Computed values

bromellite (beryllia), Zn_Be, in the q = -2 charge state / r²SCAN / Zn displacement from the ideal lattice site 0.15 Å
zinc-blende Ge0.5Si0.5, Zn_Ge, modeled as ordered, charge state q = -2 / r²SCAN / Zn displacement from the ideal lattice site 0.00 Å
3C-carborundum, Zn_C, defect charge +1, spin magnetic moment 3 μ_B / r²SCAN / Zn displacement from the ideal lattice site 0.00 Å
β-trisilicon tetranitride (space group P63/m, hexagonal), Zn_Si, in the q = -2 charge state / r²SCAN / Zn displacement from the ideal lattice site 0.06 Å
β-Ga2O3 (space group C2/m), Zn on Ga's site, tetrahedral Ga site, charge -1 / r²SCAN / Zn displacement from the ideal lattice site 0.01 Å
wurtzite aluminium nitride (space group P63mc, hexagonal), Zn_Al, in the q = -1 charge state / r²SCAN / Zn displacement from the ideal lattice site 0.02 Å